## N_O with added F near the a-SiO2/a-InGaZnO4 interface, 6.5 Å into the amorphous InGaZnO4 from interface 1
TASK results
remark: one site in one model; shallow levels aren't counted; includes a wider rearrangement of the stack; its depth differs with its charge
equilibrium charge state for EF = E_VBM of a-InGaZnO4: 4 e
thermodynamically stable charge state for EF at the a-InGaZnO4 CBM: -2 e

## monoclinic Bi1 Sb1 Te3 (P2/m, #10), S_{Te}, an ordered alloy, on the 2n site with 1 Sb + 2 Bi neighbours at a mean 3.04 Å, with the pure elements as reservoirs
HSE06 results
remark: an unsure finite-size correction; not checked against measurements
formation energy ΔEf with the Fermi level at the center of the bandgap: 0.04 eV
energetically most favorable charge state, Fermi level halfway between VBM and CBM: 0.00 e
E_form at the VBM (q = 0): 0.04 eV

## (10-10) face of beta-Si3N4 bearing 4.5 NH2 and 4.5 NH species per square nanometre, C atom (bonded to 3 H and In; C-In 2.19 Å) of intact adsorbed InMe3, coverage 0.76 per nm²
r2SCAN ΔSCF on r2SCAN+rVV10 geometries results
remark: not checked against measurements
C 1s core-electron binding energy shift (ΔCEBE) from C attached to 3 H and one In in gaseous Me3In: -1.82 eV
initial-state part of the C 1s shift relative to C bonded to 3 H and In in gaseous InMe3: -1.03 eV
core-hole screening contribution to the carbon 1s shift relative to C bonded to 3 H and In in gaseous InMe3: -0.79 eV

## dissociation of adsorbed Al(C2H5)3 into adsorbed Al(C2H5)2 and C2H5 on Al-terminated Al3Ta(110) with 7.2 preadsorbed Cl atoms per nm², 1.4 nm² cell
harmonic transition-state theory on RPBE//rev-vdW-DF2 results
remark: the barrier may be far too high, as the path may not begin at the reactant's lowest pose; the surface itself rearranges; counts from the reactant's rearranged layer; the top may be too high, as its layer is in a higher form than the reactant's; may include a further rebuilding of the surface; any barrier to entering the layer is left out; may be too fast, as any rise to the separated fragments isn't counted
common logarithm of the reaction probability per surface collision from the gas phase at 300 °C, layer blocking not included: -14.2

## low quartz (silicon dioxide), C_{Si}–Hf_{Si}, charge +1, spin 1/2, about C1 symmetry, nucleus: Si with 4 O at 1.60 to 1.62 Å, 3.38 Å from the atom with the most spin
r2SCAN on HSE06 geometries results
atomic spin population (Voronoi partitioning): 0.000 electrons

## reaction Ti(CH3)2Cp2* → Ti(cyclo[CCHCHCHCH])(CH3)2(Cp)* + H* on Si-terminated C54-TiSi2(111) precovered with 8.8 Si per nm², 1.82 nm² cell
RPBE//rev-vdW-DF2 results
remark: a pose with a barely broken bond is lower; an adsorbed state may be short-lived; the search may have missed a lower arrangement of the layer; the reactant is unbound in this method, so this means little
activation barrier relative to the adsorbed reactant: 1.14 eV

## amorphous In-Zn oxide (In:Zn = 1:3), O atom (bonded to 1 In and 3 Zn; to 1 In and 2 Zn without the defect; 2.77 Å from the defect) at an O vacancy holding one H (charge +1; as H on metal; the missing O was bonded to 1 In and 3 Zn; nearest metals Zn at 1.8 Å, Zn at 2.0 Å, In at 2.4 Å, Zn at 2.5 Å and Zn at 3.0 Å)
LAK on r2SCAN geometries results
remark: such values missed their lab check; a learned potential made the glass; the sign means little, as η is near 1
C_Q(¹⁷O): 2.91 MHz

## baddeleyite (zirconium oxide), Ge_{Zr}–Si_{Zr}, charge +1, spin 1/2, about C1 symmetry, nucleus: Si with 4 O at 1.64 to 1.68 Å, part of the defect, 2.84 Å from the atom with the most spin
PBEsol on HSE06 geometries results
atomic spin population (Voronoi partitioning): -0.002 electrons

## single H adatom on uncoated InP(110)
transition-state theory on HSE06//r2SCAN+rVV10 with r2SCAN+rVV10's prefactor results
remark: the same calculation in r2SCAN+rVV10 missed its lab check on barriers
single-path hopping rate in the second most favourable direction at 25 °C: 1e-12 s⁻¹
single-path hopping rate in the second most favourable direction at 100 °C: 1.2e-07 s⁻¹
single-path hopping rate in the second most favourable direction at 250 °C: 0.079 s⁻¹
single-path hopping rate in the second most favourable direction at 400 °C: 140 s⁻¹

## adsorbate-free Ru(0001), band of the C-H stretch of CH3 bonded to C (the lower in wavenumber of 2 such; 2 modes per cell) at the reacting site after the step SiH3(NiPr2) → SiH3* + NiPr2*, 1.0 nm² cell
rev-vdW-DF2 results
remark: such values missed their lab check in r2SCAN+rVV10; the product may have lower forms
harmonic freq. (intensity-weighted avg.): 2795 cm^-1

## gallium(III) antimonide-I, V_{Ga}, net spin 1 μB at charge -2 and 0 μB at charge -3
HISS results
remark: such values missed their lab check
0 K emission peak width (FWHM) for capture of a CBM electron by the -2 charge state: 0.11 eV
emission FWHM at 0 K for hole capture in charge state -3: 0.07 eV

## clean Ge(100)-p(2×2) with buckled dimers, C atom (in C4H10N; bonded to 3 H and C; one of 2 alike) of the adsorbed product of the step SiH2(NEt2)2 → SiH2(NEt2)* + NEt2*, coverage 0.78 per nm²
r2SCAN on r2SCAN+rVV10 geometries results
remark: the product may have lower forms
ground-state Bader charge of C: -0.02 e
Bader charge on C in the core-hole state, including the charge of the hole: -1.09 e
core-hole-induced increase in the adsorbate's Bader electron count (overestimates CT): 0.26

## hafnium dioxide (HfO2), recoiling O atom, monoclinic baddeleyite structure, axes a < b < c, β = 99°, bonded to 4 Hf, 192-atom cell at 0 K, kicked along [-0.2 -0.29 -1], 33° from pointing at a bonded neighbour, on a line that passes 0.9 Å from the O atom 2.5 Å ahead
r2SCAN molecular dynamics results
peak kinetic energy of any non-PKA atom (11.9 eV recoil): 2.1 eV
peak kinetic energy of any non-PKA atom (17.2 eV recoil): 3.4 eV
peak kinetic energy of any non-PKA atom (20.6 eV recoil): 4.0 eV
peak kinetic energy of any non-PKA atom (24.8 eV recoil): 4.0 eV
peak kinetic energy of any non-PKA atom (29.7 eV recoil): 4.5 eV
peak kinetic energy of any non-PKA atom (35.7 eV recoil): 7.7 eV

## lone Mg ad-atom on W(110)
RPBE results
remark: the same calculation in r2SCAN+rVV10 missed its lab check on metal adatoms
adsorption energy relative to the free atom (negative = bound): -1.790 eV

## w-aluminium nitride, Sc_{Al}–H_{i}, net spin 0 μB at charge +1 and 1 μB at charge 0, in a metastable form at charge 0
DD-r2SCAN results
remark: one charge is never the lowest (negative U); from an extrapolated curve; such barriers missed their lab check, and real ones can be far lower
classical activation energy for electron capture at charge +1, from the CC diagram: 0.06 eV

## a single Co adatom on Mo(110) with Ti in a quarter of its top layer
RPBE results
remark: not checked against measurements; functionals disagree on its spin; the added element's arrangement is assumed
adatom migration barrier for hopping in the most favorable direction: 0.633 eV

## hexagonal Al3 Ir1 (P63/mmc, #194), Na3As-type structure, in shear on (0001) along [-12-10], other stresses relaxed
r2SCAN results
minimum eigenvalue of the acoustic tensor at 17.5% shear strain: 20.0 GPa

## rutile TiO2 with 1 Ti replaced by Zn and 2 by Ta in a supercell of 16 formula units, lowest arrangement found, stress-free, space group Cm, the ideal rutile cell's axes a ≤ b, single domain at 0 K and fixed strain
PBEsol results
remark: the same calculation in r2SCAN+rVV10 missed its lab check; the rutile cell can't hold a distortion that may lower it; functionals disagree on how polar it is; the cell is polar, so this may be a frozen ferroelectric's response; undoped rutile TiO2 comes out much too soft
average static dielectric constant: 215
εs along a: 206
zero-frequency dielectric constant for E ∥ b: 206
static εr along c: 231

## zinc blende Si0.5Ge0.5, F_{i}–O_{i}, an ordered alloy, charge 0, spin 1/2, about Cs symmetry, nucleus: Si with 4 Ge at 2.39 to 2.40 Å, 5.95 Å from the atom with the most spin
r2SCAN on HSE06 geometries results
remark: this charge is never the stable one; sensitive to the k-mesh; the isotropic part lacks core polarization
isotropic ²⁹Si hyperfine parameter A_iso: -18.8 MHz
²⁹Si anisotropic HFCC A_aniso (A∥ = A_iso + 2A_aniso): -2.40 MHz

## V_Si-2H complex near the Si4O5N2/Si(001) interface, 1.0 Å into the Si from interface 1
HSE06 results
remark: one site in one model; one charge is only metastable; includes a wider rearrangement of the stack; this method missed its lab check
Fermi energy relative to the Si VBM at which charge states +2 and 0 are equally stable: -0.27 eV
Fermi energy relative to the Si VBM at which charge states +1 and 0 are equally stable: -0.40 eV
Fermi energy relative to the Si VBM at which charge states 0 and -1 are equally stable: 1.83 eV
Fermi energy relative to the Si VBM at which charge states 0 and -2 are equally stable: 1.67 eV

## Rh(acac)(CO)2 adsorbate on rhodium (211) with an H precoverage of 11.2 per nm², 1.78 nm² cell, acac: acetylacetonate
r2SCAN+rVV10//rev-vdW-DF2 results
remark: the same calculation in rev-vdW-DF2 missed its lab check on clean surfaces; the slab's lower magnetic state isn't used
surface binding energy of the adsorbate, Eb (negative if bound): -3.75 eV

## commensurately strained Al0.25Ga0.75N on (0001) GaN, N atom (bonded to 4 Ga at 1.94 to 1.97 Å; 5.1 Å from the defect's centre; 1.0 Å into the Al0.25Ga0.75N from the interface at the Ga face (0001) of GaN) at an N vacancy (charge +1; 6.1 Å into the Al0.25Ga0.75N from the interface at the Ga face (0001) of GaN) in a stack
r2SCAN ΔSCF on HSE06 geometries results
remark: atoms' shifts narrowly missed their lab check; one small model of the interface; the alloy is an ordered stand-in; includes this model's interface dipole
N 1s CLS vs. the mean BE in the defect-free GaN interior: 0.35 eV

## bridged organosilica glass (SiCOH) with 25% CH2 and 75% O bridges (simulated as Si32C16O48H32), reaction Si-C + H2S → Si-SH + H-C of one molecule with one Si-C bond, at one 1.85 Å bond picked as typical, with the attacked Si bonded to 2 O and 2 C, and the leaving C to 2 H and 2 Si at angles of 110°, 110° and 111° to the bond
PBE0-D3(BJ) on r2SCAN+rVV10 geometries results
remark: the same calculation in r2SCAN+rVV10 missed its lab check on reaction energies; the glass is a bond-switching model
energy of reaction from the separated gas molecule and glass, negative when energetically favored: 0.27 eV

## bilayer of MoSiGeN4 (N-Si-N-Mo-N-Ge-N from the bottom) on MoSi2N4 in AbBcBbA BaAcAaB stacking, sites lettered from the bottom, anions in capitals, strained to a common lattice
LDA results
remark: not checked against measurements
valence band edge Ev relative to the vacuum above the top surface: -5.980 eV
CBM vs. vacuum (top surface): -4.490 eV